First-principles data

Task: estimate the RPBE//r²SCAN+rVV10 result for the reaction F(g) → F(surface) on F-covered Al(111) at a coverage of 3.6 F atoms/nm², starting from the clean surface (in-plane supercell area: 0.83 nm2) (remark: r2SCAN+rVV10 missed its lab check; a rebuilt layer, which a real surface needn't reach).
Answer: mean reaction energy (from zero up to this coverage) -4.90 eV

Task: estimate the RPBE//r²SCAN+rVV10 result for the reaction H(surface) + 1/2 Cl2(g) → Cl(surface) + 1/2 H2(g) on Si(110), with one H on each top Si atom, after replacing 4.8 H per nm² by Cl (1.25 nm² cell) (remark: r2SCAN+rVV10 missed its lab check on metals).
Answer: mean reaction energy (from zero up to this coverage) -1.40 eV

Task: estimate the HSE06//r²SCAN+rVV10 result for the reaction OH(surface) + 1/2 F2(g) → F(surface) + 1/2 O2(g) + 1/2 H2(g) on amorphous HfO2 after F-for-OH substitution at 5.0 nm⁻², from an initial OH coverage of 6.7 nm⁻² (in-plane supercell area: 1.20 nm2) (remark: not checked against measurements; a rebuilt layer, which a real surface needn't reach; one patch of a glass that a learned potential made).
Answer: mean reaction energy (from zero up to this coverage) -0.78 eV